DFT results

At the HSE06+D3(BJ)//r2SCAN+rVV10 level, a lone W atom adsorbed on F-covered Si(100)-2×1 (two F per dimer, one on each Si atom) (including any reaction with the surface) (remark: the same calculation in r2SCAN+rVV10 missed its lab check; it reacts with the surface, and a lower structure may well be missing) shows an energy gain on adsorption of an isolated atom, E(slab) + E(free atom) − E(adatom/slab) of 4.42 eV.
According to RPBE, a single Sb adatom on TiN(111), with a full layer of NH in the places of the next N (unreacted with the surface) (remark: the same calculation in r2SCAN+rVV10 missed its lab check; an idealized termination) has an energy gain on adsorption of an isolated atom, E(slab) + E(free atom) − E(adatom/slab) of 0.14 eV.